GGA-PBEsol gives a Te substitutional on Sb (site 2 of 3) in In4Ga3Sb7 (indium gallium antimonide) (R3) (1 in 14) (remark: doubtful) an energy of substitution of -0.16 eV.
PET-OMAD-S (machine-learned potential) predicts that the (010) surface of MgZn3SSe3 (Cm) (10.0 Å film) has a surface energy per unit area of 0.40 J/m^2.